compound & space group & case & functional & remark & result \\
\hline
BaGa3Si & I4mm & neutral Si-on-Ga antisite (4-fold site), 45-atom cell & DFT-r2SCAN & - & density of states within about 0.4 eV of the Fermi level 0.253 states/eV per atom \\
Ca3 Se4 Sn1 & Pm$\bar{3}$m & - & DFT-PBEsol & doubtful & energy of mixing from SnSe and CaSe in the Fm-3m structure -3.889 meV/atom \\
VMo3Ga2C2 & P3m1 & (11-20) surface, 6.0 Å film & DFT-r2SCAN & - & work function 3.93 eV \\
Al6P2As3Sb & Pmm2 & neutral As vacancy (site 2 of 3), 24-atom cell, from the pure elements & DFT (LDA) & doubtful: it includes the strain energy of another functional's geometry & formation energy 3.82 eV \\
Nb1 Rh1 & P2$_1$/m & - & optPBE-vdW & doubtful: it includes the strain energy of another functional's geometry & formation energy -0.42 eV per atom \\
B4 Co2 Ni1 Pt1 & Cm & - & DFT-r2SCAN & - & formation energy -0.13 eV per atom \\
V5WRu4 & P4/mmm & (101) surface, 11.7 Å film & r2SCAN+SOC & - & work function 4.04 eV \\
C3 Hf5 N4 Zr2 & Cm & oxygen-for-nitrogen substitution (site 3 of 4), 1 in every 12 substituted & MACE-MPA-0 (machine-learned potential) & - & substitution energy -1.68 eV \\
Ag1 Au6 Sn5 & Pm & neutral missing tin atom (site 1 of 5), calculated in a cell of 24 atoms & DFT (LDA) & - & density of states within about 0.4 eV of the Fermi level 0.368 states/eV per atom \\
Co1 Si1 Zr1 & Cmcm & - & DFT-r2SCAN & - & density of states within about 0.4 eV of the Fermi level 0.531 states/eV per atom \\
Ge1 Sc5 Te5 & P$\bar{1}$ & - & DFT-PBEsol & - & density of states within about 0.4 eV of the Fermi level 0.296 states/eV per atom \\
Ag1 In3 La3 Rh2 (10$\bar{1}$0) & P$\bar{6}$2m & t$_{film}$ = 19.6 Å & DFT-PBEsol & - & work function 2.78 eV \\
Ca2 Ir3 Ti1 & P6$_3$/mmc & tantalum-for-titanium substitution, 1 in every 6 substituted & DFT (LDA) & - & density of states within about 0.4 eV of the Fermi level 0.662 states/eV per atom \\
B2 Ba1 O7 Sb2 & R32 & germanium-for-antimony substitution, 1 in every 8 substituted & DFT-PBEsol & - & net spin moment of the cell 1 μB; largest spin moment on one atom 0.113 μB \\
platinum sesquisulfide & R$\bar{3}$m & neutral missing sulfur atom (site 3 of 3), calculated in a cell of 40 atoms & DFT-r2SCAN & doubtful: the average over energy may be far from the value at the Fermi level itself, and can even change the other way & density of states within about 0.4 eV of the Fermi level 0.192 states/eV per atom \\
Ag1 Ga1 Sc1 & P$\bar{6}$m2 & palladium-for-silver substitution, dopant: Pd, 25% & DFT-r2SCAN & - & density of states within about 0.4 eV of the Fermi level 0.547 states/eV per atom \\
Zr6SiGe5 & C2 & - & DFT-r2SCAN & - & volume 18.6 Å³ per atom \\
Hf1 Ni1 Pt2 Si4 & Pm & gold-for-platinum substitution (9-fold site), 1 in every 8 substituted & TM & - & density of states within about 0.4 eV of the Fermi level 0.363 states/eV per atom \\
F4 H2 Hf1 K2 & Amm2 & - & evGW@r2SCAN & - & computed band gap 7.46 eV \\
B2 Co2 Hf1 (100) & I4/mmm & t$_{film}$ = 6.8 Å & DFT (LDA) & doubtful: it includes the strain energy of another functional's geometry & surface energy 3.72 J/m² \\
O5 Sc2 V1 & I$\bar{4}$ & niobium-for-vanadium substitution (4-fold site), 1 in every 5 substituted & r2SCAN+rVV10 & - & net spin moment of the cell 5 μB; largest spin moment on one atom 1.011 μB \\
α-gallium(II) bromide (001) & - & t$_{film}$ = 15.0 Å & DFT-HSE06 & - & computed band gap 4.14 eV \\
F6 Pd1 Tl2 & P$\bar{3}$m1 & - & DFT-PBEsol & - & mean electron effective mass 2.99 electron masses \\
S1 Sc2 & P6$_3$mc & neutral missing scandium atom (site 2 of 2), calculated in a cell of 24 atoms & DFT-HSE06 & - & density of states within about 0.4 eV of the Fermi level 0.656 states/eV per atom \\
Ag1 Al4 Ca2 Ga3 & P$\bar{4}$m2 & neutral calcium self-interstitial, calculated in a cell of 30 atoms & DFT (LDA) & - & density of states within about 0.4 eV of the Fermi level 0.308 states/eV per atom \\
Y4Ge2N & I4/mmm & - & SevenNet-0 (machine-learned potential) & - & volume 22.8 Å³ per atom \\
Ce2 N2 Se1 (11$\bar{2}$0) & P$\bar{3}$m1 & t$_{film}$ = 3.9 Å & HSE12 & - & computed smallest direct gap 2.984 eV \\
Cu1 Fe4 Rh5 & P4/mmm & - & DFT-PBEsol & - & transverse speed of sound in a polycrystal 2.919 km/s; elastic Debye temperature 414.5 K \\
Ni8CuAu & C2/m & - & EAM (force field) & - & volume 11.5 Å³ per atom \\
pentlandite FeCo$_8$S$_8$ & - & - & PBEsol+DMFT & - & largest lasting moment of a d shell in the paramagnet 0.151 μB; largest instantaneous moment of a d shell 1.611 μB \\
P2 Se6 Sn3 & P$\bar{3}$ & - & DFT-r2SCAN & - & formation energy -0.20 eV per atom \\
Au2 In1 Sr1 (10$\bar{1}$0) & P6$_3$/mmc & t$_{film}$ = 4.1 Å & r2SCAN+SOC & - & density of states within about 0.2 eV of the Fermi level 0.480 states/eV per atom \\